Computed values

| crystal | symmetry | case | functional | computed max. energy gap near EF [eV] | computed highest occupied to lowest unoccupied eigenvalue gap [eV] |
|---|---|---|---|---|---|
| Mo₄S₃Se₃Te₂ | #8 | neutral vacancy on the S sublattice (site 3 of 3), 24-site supercell | M06-SX | 0.483 | 0.483 |